Simulation summary

Compound & Symmetry & Method & Result \\
\hline
MgTeO4 & P21/c & r2SCAN & electron density-of-states effective mass 0.449 m_0; electron effective mass in the lightest direction 0.40 m_0; heaviest principal electron mass 0.567 m_0; energy of the next band above the CBM at the same k-point, relative to the CBM 3.27 eV; valence-band DOS effective mass 1.954 m_0; smallest principal effective mass of holes 1.636 m_0 \\
V2GaC & P63/mmc & PBEsol & intrinsic (phonon-limited) resistivity along the easy transport direction at 300 K 15.04 μΩ cm; resistivity anisotropy ρ$_{max}$/ρ$_{min}$ 2.14; Ziman resistivity ρ$_{e}$-ph at T = 77 K 1.41 μΩ cm; phonon-limited temperature coefficient of resistivity α (300 K) 0.44 % per K; Drude relaxation time at 300 K 16.8 fs; Drude plasma frequency ω$_{p}$ from PBEsol 3.99 eV \\